Within r2SCAN+SOC, Ta4N5 (space group I4/m) (remark: doubtful: it includes the strain energy of another functional's geometry) is found to have a formation energy of -1.3 eV/atom.
Ag2TlInS4 (space group No. 82) was studied in r2SCAN, where its formation energy equals -0.4 eV/atom.